DFT results

Task: estimate the PBEsol result for Hf3W2C2N3 (R3m).
Answer: average DOS within approximately ±0.2 eV of the Fermi level 0.414 states/eV per atom

Task: estimate the rev-vdW-DF2 result for Ba2InBi5 (I4mm).
Answer: average DOS within approximately ±0.2 eV of the Fermi level 0.563 states/eV per atom

Task: estimate the vdW-DF-cx result for B2 NiTi (Pm-3m) (at 8 gigapascals).
Answer: average DOS within approximately ±0.2 eV of the Fermi level 1.340 states/eV per atom and mean Fermi speed 3.542 10⁵ m/s

Q: What does r2SCAN-L give for V2CuGe (Ama2) (remark: doubtful)?
A: The average DOS within approximately ±0.2 eV of the Fermi level is 0.882 states/eV per atom.

Q: What does LDA give for Zr4SiN5 (R-3m)?
A: The average DOS within approximately ±0.2 eV of the Fermi level is 0.349 states/eV per atom.

Q: What does PBEsol give for RhCu5 (P2/m)?
A: The average DOS within approximately ±0.2 eV of the Fermi level is 0.593 states/eV per atom, the polycrystalline shear modulus in the Voigt-Reuss-Hill approximation is 63.84 GPa, the VRH Young's modulus is 171.9 GPa, the maximum local spin moment is 0.080 Bohr magnetons, the polycrystalline Poisson's ratio ν (Hill average) is 0.346 and the polycrystalline P-wave velocity is 5.241 km/s.

Task: estimate the HSE06 result for HfNb2P (Cmcm).
Answer: average DOS within approximately ±0.2 eV of the Fermi level 0.308 states/eV per atom

Q: What does LDA give for TaS2 (Fmm2) (with the lattice vectors of TaSe2)?
A: The average DOS within approximately ±0.2 eV of the Fermi level is 0.898 states/eV per atom and the mean Fermi speed is 2.213 10⁵ m/s.

Q: What does mBEEF give for Sr2Pd3MgBi4 (P-4m2) (remark: doubtful)?
A: The average DOS within approximately ±0.2 eV of the Fermi level is 0.317 states/eV per atom.

Q: What does PBEsol give for Ag7Al3 (C2/m) (applied [001]–[010] shear of +0.75%) (remark: doubtful)?
A: The average DOS within approximately ±0.2 eV of the Fermi level is 0.238 states/eV per atom.

Task: estimate the PBEsol result for HfAgSi2 (P4/nmm).
Answer: average DOS within approximately ±0.2 eV of the Fermi level 0.385 states/eV per atom, polycrystalline shear modulus in the Voigt-Reuss-Hill approximation 76.81 GPa, VRH Young's modulus 193.9 GPa, elastic constant C11 226.6 GPa, elastic constant C12 122.3 GPa and elastic constant C13 88.74 GPa

Task: estimate the PBEsol+SOC result for TiFe2Al (P4/mmm) (-1.5% equibiaxial strain in (100)).
Answer: average DOS within approximately ±0.2 eV of the Fermi level 1.110 states/eV per atom, maximum local spin moment 0.327 Bohr magnetons and max. abs. orbital moment on a single atom 0.023 Bohr magnetons

Q: What does PBEsol give for Ir3PbB (R-3m)?
A: The average DOS within approximately ±0.2 eV of the Fermi level is 0.343 states/eV per atom.

Q: What does WC give for InMoN2 (R-3m)?
A: The average DOS within approximately ±0.2 eV of the Fermi level is 0.617 states/eV per atom and the mean Fermi speed is 3.748 10⁵ m/s.

Task: estimate the r2SCAN-L result for Hf2TaW6 (C2/m).
Answer: average DOS within approximately ±0.2 eV of the Fermi level 0.765 states/eV per atom

Task: estimate the r2SCAN+SOC result for Ta2Si (I4/mcm) (+2.4% [110] uniaxial strain).
Answer: average DOS within approximately ±0.2 eV of the Fermi level 0.418 states/eV per atom, strain energy per atom 9.623 meV/atom and uniaxial stress (+ tensile, − compressive) 7.883 GPa

Q: What does LDA give for InScPt2Ga2 (P-3m1) (at 7.5 GPa)?
A: The average DOS within approximately ±0.2 eV of the Fermi level is 0.433 states/eV per atom.

Task: estimate the PBEsol result for Ni3Cd (I4/mmm) (with the lattice vectors of Ni3Zn).
Answer: average DOS within approximately ±0.2 eV of the Fermi level 1.036 states/eV per atom, spin polarization near EF -45.28 % and maximum local spin moment 0.303 Bohr magnetons

Task: estimate the HSE06 result for Cr4GeC2As (P-6m2).
Answer: average DOS within approximately ±0.2 eV of the Fermi level 0.213 states/eV per atom, spin polarization near EF -13.91 % and maximum local spin moment 2.843 Bohr magnetons

Q: What does r2SCAN-L give for MgNi2TaO6 (R3)?
A: The average DOS within approximately ±0.2 eV of the Fermi level is 0.226 states/eV per atom, the spin polarization near EF is 100 % and the maximum local spin moment is 1.254 Bohr magnetons.

Task: estimate the MS0 result for BaNiPdP4 (I-4m2) (-1% [100] uniaxial strain).
Answer: average DOS within approximately ±0.2 eV of the Fermi level 0.329 states/eV per atom

Q: What does PBEsol give for ordered MnSi0.5Ge0.5 (P2_1)?
A: The average DOS within approximately ±0.2 eV of the Fermi level is 0.684 states/eV per atom, the spin polarization near EF is -42.66 % and the maximum local spin moment is 1.092 Bohr magnetons.

Q: What does N12 give for Y3Ir (Cmcm) (with the lattice vectors of Y3Ni) (remark: doubtful: the average over energy may be far from the value at the Fermi level itself, and can even change the other way)?
A: The average DOS within approximately ±0.2 eV of the Fermi level is 1.350 states/eV per atom.

Task: estimate the PBEsol result for HfCrN (P4/nmm) (+2% [001] uniaxial strain).
Answer: average DOS within approximately ±0.2 eV of the Fermi level 0.515 states/eV per atom, strain energy per atom 5.414 meV/atom and uniaxial stress (+ tensile, − compressive) 7.570 GPa

Q: What does HSE06 give for Sr2In6Ga (P-3m1) (with the lattice vectors of Sr2In6Sn) (remark: doubtful)?
A: The average DOS within approximately ±0.2 eV of the Fermi level is 0.367 states/eV per atom.

Q: What does r²SCAN give for Y2CoNi (P4/mmm)?
A: The average DOS within approximately ±0.2 eV of the Fermi level is 0.498 states/eV per atom, the mean Fermi speed is 5.382 10⁵ m/s, the spin polarization near EF is 28.94 %, the polycrystalline shear modulus in the Voigt-Reuss-Hill approximation is 47.11 GPa, the VRH Young's modulus is 118.7 GPa and the elastic constant C11 is 166.2 GPa.

Q: What does SCAN give for Ba2CuO3 (Immm)?
A: The average DOS within approximately ±0.2 eV of the Fermi level is 0.114 states/eV per atom.

Task: estimate the HSE06+D3(BJ) result for Ti2S3Te (P3m1) (at 4 GPa).
Answer: average DOS within approximately ±0.2 eV of the Fermi level 0.228 states/eV per atom

Task: estimate the optB88-vdW result for NaLaPb2O6 (P4/mmm).
Answer: average DOS within approximately ±0.2 eV of the Fermi level 0.215 states/eV per atom

Q: What does r²SCAN give for CoPtNi3Al3 (Amm2) (+0.5% equibiaxial strain in (010))?
A: The average DOS within approximately ±0.2 eV of the Fermi level is 0.589 states/eV per atom, the strain energy per atom is 0.679 meV/atom and the mean biaxial stress (tension positive) is 1.835 GPa.

Q: What does r²SCAN give for Ga2B3NAs4 (R3m)?
A: The average DOS within approximately ±0.2 eV of the Fermi level is 0.063 states/eV per atom.

In experiments on Mn3Ge (I4/mmm), the ordered moment is 3.3 μB (D0_22, for Mn, 298 K, composition Mn3.4Ge, site I, alternative solution).
Task: estimate the r2SCAN-L result for Mn3Ge (I4/mmm).
Answer: average DOS within approximately ±0.2 eV of the Fermi level 0.541 states/eV per atom, mean Fermi speed 3.119 10⁵ m/s, spin polarization near EF -62.48 % and maximum local spin moment 2.931 Bohr magnetons